Simulation summary

(001)-oriented cadmium oxide surface (space group Fm3̄m), 11.6 Å film
functional: revPBE+D3(BJ)
remark: doubtful: it includes the strain energy of another functional's geometry
E_surf: 0.95 J m-2
expt.: CdO (Fm-3m): mean surface energy 0.5 J/m² (rough surface enthalpy from heat of dissolution of powder, heat of solution calorimetry)

CrFeRh₂ (space group Pmmm)
functional: DFT-PBEsol
remark: doubtful
magnetization M: 0.53 μ_B/atom